Calculated properties

- CsScS2(11-20) surface (#160), 5.7 Å thin film: HSE06 hybrid DFT ionization energy 4.38 eV
- ZrAuIn(11-20) surface (#194), 4.8 Å thin film: BLYP (remark: doubtful: it includes the strain energy of another functional's geometry) surface energy 0.81 J/m2